formula & system & functional & remark & result \\
\hline
amorphous InGaZnO_x (In/Ga/Zn molar ratio 3/1/1) & O atom (neighbours Zn at 2.18 Å (which has 5 O), In at 2.18 Å (5 O), In at 2.19 Å (6 O), In at 2.41 Å (5 O); 3.36 Å from the defect) at an O vacancy with one H 2.8 Å away (charge -1; as H on metal; the missing O was bonded to 3 In and 1 Ga; the metals nearest to the vacant site are Ga at 1.4 Å, In at 2.0 Å, In at 2.5 Å, In at 3.6 Å and Ga at 3.9 Å) & HSE06 on r2SCAN geometries & such values missed their lab check; a learned potential made the glass; metals trap two of the electrons, and in HSE06 such forms are almost never as stable as charge +1 & oxygen-17 quadrupolar coupling C_Q -3.10 MHz; EFG asymmetry parameter η 0.26 \\
amorphous InGaZnO_x (In/Ga/Zn molar ratio 1/2/1) & O atom (bonded to 1 Ga and 3 Zn; 2.47 Å from the defect) at interstitial H (charge -1; as H on metal; nearest metals Zn at 1.7 Å, Ga at 1.9 Å, Zn at 2.4 Å, Ga at 2.5 Å and In at 3.4 Å) & HSE06 on r2SCAN geometries & such values missed their lab check; a learned potential made the glass; usually not the lowest form at this charge; the sign means little, as η is near 1 & oxygen-17 quadrupolar coupling C_Q -1.91 MHz \\
amorphous Ga-Zn oxide (Ga:Zn = 5:1) & O atom (bonded to 1 Ga and 2 Zn; to 2 Ga and 1 Zn without the defect; 3.86 Å from the defect) at an O vacancy (charge 0; the missing O was bonded to 2 Ga and 1 Zn; nearest metals Ga at 1.6 Å, Ga at 1.7 Å, Zn at 2.6 Å, Ga at 3.0 Å and Ga at 3.3 Å) & HSE06 on r2SCAN geometries & such values missed their lab check; a learned potential made the glass & oxygen-17 quadrupolar coupling C_Q 4.49 MHz \\
a-Ga-Zn-O (cation ratio Ga:Zn = 2:1) & O atom (bonded to 2 Ga and 1 Zn at 1.83 to 1.97 Å), melt-quench model no. 5, without defects & HSE06 on r2SCAN geometries & such values missed their lab check; a learned potential made the glass & oxygen-17 quadrupolar coupling C_Q 5.28 MHz \\